Simulation summary

MACE-MPA-0+D3(BJ) (machine-learned potential) gives ZnInAlO4 (space group Imma) an incompressibility of 169 GPa.
PBE gives Ta<sub>2</sub>RuCo (space group P4/mmm, tetragonal) (remark: not the ground state) a V/N of 15.3 A^3/atom.